Computed values

With PBEsol ΔSCF on r2SCAN geometries, we obtain for Al on Ga's site next to Mg on Zn's site in InGaZnO4 (P2/m) (Ga and Zn ordered in rows, charge 0, atom: O with 1 Al at 1.80 Å, 1 Mg at 1.97 Å, 1 Zn at 1.98 Å and 1 Ga at 2.19 Å, 1.8 Å from the defect) (remark: such values missed their lab check) a core-level O 1s binding-energy shift (relative to the same site in the perfect crystal) of -0.20 eV and a core-level O 1s binding-energy shift (relative to the mean over O's sites in the perfect crystal) of -0.10 eV.